Computed values

rhombohedral Mo2VC2 [R-3m] by mBEEF -> electronic DOS in a window of about ±0.2 eV centered on the Fermi energy 0.525 states/eV per atom
monoclinic Ca2O2Cl3 [C2/m] by r²SCAN -> electronic DOS in a window of about ±0.2 eV centered on the Fermi energy 0.632 states/eV per atom
orthorhombic AuLa2(001) surface [Pnma], 9.4-Å-thick slab by GGA-PBEsol -> electronic DOS in a window of about ±0.2 eV centered on the Fermi energy 1.282 states/eV per atom
Ag4Zr, (001) film, film thickness ~14 Å, {110}-oriented with respect to the parent cubic axes by HSE12+SOC -> electronic DOS in a window of about ±0.2 eV centered on the Fermi energy 0.374 states/eV per atom
hexagonal GaPt2Mg(11-20) surface [P63/mmc], 10.6-Å-thick slab by GGA-PBEsol (remark: doubtful) -> electronic DOS in a window of about ±0.2 eV centered on the Fermi energy 0.450 states/eV per atom
HfZrC [P3m1], (11-20) surface, 8.2 Å film by HISS -> electronic DOS in a window of about ±0.2 eV centered on the Fermi energy 0.538 states/eV per atom
hexagonal AlNb4C2As(11-20) surface [P-6m2], 6.4-Å-thick slab by AM05 -> electronic DOS in a window of about ±0.2 eV centered on the Fermi energy 0.665 states/eV per atom
tetragonal CuPd2Hf(100) surface [I4/mmm], 9.8-Å-thick slab by HSE -> electronic DOS in a window of about ±0.2 eV centered on the Fermi energy 0.548 states/eV per atom